First-principles data

non-crystalline In–Ga–Zn oxide with [In]:[Ga]:[Zn] = 2:1:1, O atom (bonded to 3 In and 1 Ga at 1.92 to 2.32 Å), no defects, quench #2 by LAK on r²SCAN geometries (remark: such values missed their lab check; a learned potential made the glass) -> electric quadrupole coupling constant C_Q of the O-17 nucleus -2.17 MHz
freestanding WS2 monolayer with adsorbed CO, molecularly adsorbed at 0.72 per nm² by r²SCAN+rVV10 -> E_def,surf 0.00 eV, adsorbate strain energy (distortion/interaction analysis) 0.00 eV, E_int between the deformed adsorbate and surface -0.10 eV, nonlocal dispersion contribution to the adsorption energy -0.08 eV, change in vibrational zero-point energy (ZPE) due to adsorption 0.01 eV, highest-frequency harmonic mode of the adsorbate 2186 1/cm
Ta substituting for Si at the (011) twin boundary in C54 TiSi2, 3.53 solute atoms per nm², with a the shortest axis and c the longest by LAK + Landauer transport (remark: the same calculation in r2SCAN missed its lab check on pure metals' clean boundaries; may not be converged) -> ΔγGB (specific resistance change from the clean GB) 0.91 fΩ m², area-specific resistance 1.72 fΩ m², mean electron reflectance 51.5 %, G/A (Landauer) 0.2985 ×10¹⁵ S/m²
second transition state in the aqueous cleavage of the Si-O bond of Si(OH)3-OGe(OH)3 (a cluster model of SiGe's oxide) by F⁻, 3 further explicit waters, etchant at 1 mol/L, associative path; at this point: Si-O breaks by ωB97M-V/SMD//B3LYP-D4 -> Si-O Wiberg bond order (bond to the leaving group) 0.23, charge of the central Si in Knizia's intrinsic atomic orbital scheme 1.94 e, IAO atomic charge on the departing O atom -1.00 e
HfF4(100) with an extra HfF4 formula unit, surface area of 1.52 nm² per cell by r²SCAN+rVV10 -> highest occupied state of the slab relative to the vacuum level -10.51 eV, lowest unoccupied state of the slab, referenced to the vacuum level -4.85 eV
CO-covered Si-terminated MnP-type RhSi(011) (cell setting b < a < c), in-plane cell area 1.58 nm² by r²SCAN+rVV10//rev-vdW-DF2 (remark: not checked against measurements; lies above a mixture of thinner and denser layers in rev-vdW-DF2) -> adsorption energy per adsorbate averaged over the adlayer, 7.6 per square nanometre, negative if bound -1.13 eV
polar orthorhombic (Pca21) ZrO2 with Cr on 6.25% of the cation sites and compensating vacancies on 1.56% of the O sites, stress-free, one quasi-random Zr30Cr2O63 cell by r²SCAN+rVV10 -> average Bader charge of Cr 1.87 e, average Bader charge of Zr 2.68 e, average Bader charge of O -1.34 e
gas-phase reaction Al(EtCp)3 → Al(EtCp)2 + EtCp by PBE0-D3(BJ) -> r_min(Al–C), leaving ligand, reactant 2.030 Å, upper end of the range of Al–C distances to the leaving ligand in the optimized reactant structure 3.359 Å, total WMBO to the leaving ligand 0.85, reciprocal of the compliance constant of the bond that breaks 144 N/m, Σq_Bader over the atoms of the leaving ligand, reactant state -0.75 e, De (frozen fragment geometries) 336 kJ mol⁻¹
zinc-blende Si0.5Ge0.5, carbon interstitial, an ordered alloy, charge -1, spin 1/2, about Cs symmetry, nucleus: Si with 4 Ge at 2.40 to 2.49 Å, 5.86 Å from the atom with the most spin by PBEsol on HSE06 geometries -> Voronoi spin population of the atom 0.045 electrons
second transition state (TS2) in the mechanism by which HF cleaves the In–P bond of InCl2(H2O)-PH2 (a cluster representing InP) in water, 3 further explicit waters, etchant at 1 mol/L, a path on which the metal first binds the new group; at this point: H transfer by ωB97M-V/SMD//B3LYP-D4 -> In-P Wiberg bond order (bond to the leaving group) 0.74, charge of the central In in Knizia's intrinsic atomic orbital scheme 1.19 e, IAO atomic charge on the departing P atom 0.05 e
ordered Hf0.5Zr0.5O2 in #65, tantalum interstitial by DD-RSH-CAM (remark: a lower state may be missing; spin-orbit coupling matters here, and is left out; less sure for a partly filled d or f shell; this method missed its lab check) -> E(−1/0) - E_VBM 5.52 eV, E_CBM - E(−1/0) 0.93 eV
A15 Mo3Sn, Fuchs–Sondheimer p = 0, no grain-boundary scattering, averaged over orientations by r²SCAN + a Boltzmann size-effect model (remark: not checked against measurements; its bulk resistivity comes from a calculation that missed its lab check) -> electrical resistivity as a 5 nm thin film at 295 K 26.9 uOhm cm, electrical resistivity as a 10 nm thin film at 295 K 22.1 uOhm cm, electrical resistivity as a 20 nm thin film at 295 K 19.8 uOhm cm, electrical resistivity as a 50 nm thin film at 295 K 18.5 uOhm cm
gaseous CrO(OH)⁻, quintet, anion of: hydroxooxochromium by ωB97M-V//ωB97X-D3(BJ) -> E(triplet) − E(quintet) 0.19 eV
the gas-phase dissociation GaH(AsH3) → GaH + AsH3 by PBE0-D3(BJ)//ωB97X-D3(BJ) (remark: not checked against measurements) -> BDE at 0 K 0.25 eV
amorphous InGaZnO4 generated with a cooling rate of 3 K/ps, In atom (with a share of the trapped electrons; neighbours O at 2.13, 2.14, 2.16, 2.32 and 2.38 Å; nearest metal In at 2.95 Å; 2.51 Å from the defect) at interstitial H (charge -1; as a hydroxyl; nearest metals In at 2.5 Å, Zn at 2.6 Å, In at 2.6 Å, Ga at 2.8 Å and Zn at 2.8 Å) by r2SCAN (remark: a learned potential made the glass; it may ionize in a larger cell; metals trap two of the electrons, and in HSE06 such forms are almost never as stable as charge +1) -> s-electron gain inside the atomic sphere vs. the same atom with no defect 0.06
AlAs in #216, intrinsic stacking fault (ISF) on (111), ε⊥ = −3% (tension positive), energies as enthalpies at the resulting constant normal stress, period 45 Å by r2SCAN (remark: not checked against measurements; a shift away from the gap comes only from the repetition) -> calculated bandgap narrowing -0.033 eV, valence-band offset relative to the perfect crystal (positive when the edge is higher) -0.002 eV, ΔEc relative to the perfect crystal (positive = higher in energy) 0.031 eV
KNbO3 (defect pyrochlore), stress-free, space group Cc by r²SCAN+rVV10 (remark: not checked against measurements; the defect-pyrochlore cell's phonons weren't tested) -> average K bond length 2.712 Å, K effective coordination number 6, average Nb bond length 1.977 Å, Nb effective coordination number 5.8
aqueous-phase scission of the germanium–silicon bond in GeH(SiH3)(OH)-SiH3 (a molecular model for SiGe) by the HF2⁻ ion, 3 additional explicit water molecules, 1 M etchant, direct pathway without adduct formation by ωB97M-V/C-PCM//B3LYP-D4 (remark: this method missed its lab check; the change with temperature is unreliable; ωB97M-V's barriers for Ge and SiGe are far above those from measured etch rates) -> log10 of the per-bond transition state theory rate in s⁻¹ at 80 °C in 1 M etchant -9.5
gaseous ReF2, name: rhenium difluoride by r²SCAN-D4//ωB97X-D3(BJ) (remark: not checked against measurements) -> vertical IP 9.73 eV, ionization energy (adiabatic) 8.97 eV, VEA 1.61 eV, electron affinity (adiabatic) 1.63 eV, anion vertical detachment energy 1.73 eV
Si(100)-(2×1) with the dangling bond of each dimer atom saturated by H, band of the antisymmetric C-H stretch of CH3 bonded to C (2 modes per cell) at the reacting site after the step Si-H* + Si(nPr)Cl3 → Si-Si(nPr)Cl2* + HCl, in-plane cell area of 1.2 nm² by r²SCAN+rVV10 (remark: the product may have lower forms) -> intensity-weighted band centre (harmonic) 3089 1/cm, anharmonic wavenumber estimated from a Morse potential 2960 1/cm, vibrational wavenumber in the harmonic approximation with hydrogen exchanged for deuterium 2288 1/cm
clean ruthenium (0001) surface, (1,3-cyclohexadiene)(p-cymene)ruthenium adsorbed on a full inhibitor layer of acetylacetone (enol) (bound by Hacac → C5H7O2* + ½ H2; 2.5 per nm²), A = 1.57 nm² per cell by r²SCAN+rVV10 -> closest H···O contact, H of the molecule to O of an inhibitor 2.19 Å, precursor Ru height above the top non-hydrogen atom of the undisturbed layer 0.1 Å, net molecular charge in the adsorbed state (Bader partitioning) 0.01 e
co-substituted Sc_Ga–O_N pair at the 180° (21-30) DW in wurtzite-phase GaN, kinked IDB*, kink spacing 2½ cells, migrating by kink motion, charge state +1, defect at fractional coordinates (0.333, 0.667, 0) and (0.333, 0.667, -0.5) of the nonpolar parent cell, one defect per 87 Å² of wall by PBEsol on r²SCAN+rVV10 geometries (remark: not checked against measurements) -> DW migration barrier, defect-free, same wall area 1.095 eV
substrate-free ZrO2 film 2 cation layers thick, cut parallel to the (010) plane of the antipolar Pbca crystal, indices defined for lattice constants 10.1, 5.3, 5.1 Å, nothing adsorbed by one-shot HSE06 on r²SCAN+rVV10 orbitals and geometries (remark: not checked against measurements; the film left that phase as it relaxed, and what it became depends on the search) -> surface excess energy per unit area relative to the parent crystal, averaged over both sides 1.136 J/m2, relative energy ΔE referenced to monoclinic P21/c bulk 962.2 meV per cation
the gas-phase ligand exchange Co(CH2CHCH2)(CO)3 + AlH3 → CoH(CO)3 + AlH2(CH2CHCH2) by ωB97M-V//ωB97X-D3(BJ) (remark: not checked against measurements; the saddle lies below the separated products) -> ΔH‡ (298 K, singlet path, vs. separated reactants) 39.9 kJ mol⁻¹